Crystal & Space group & System & Method & Theoretical band gap [eV] & lab value \\
\hline
tetragonal TlInTe2 & I4/mcm & on the r2SCAN+rVV10 structure & QSGW with the vertex & 1.20 & band gap 0.86 eV (indirect) \\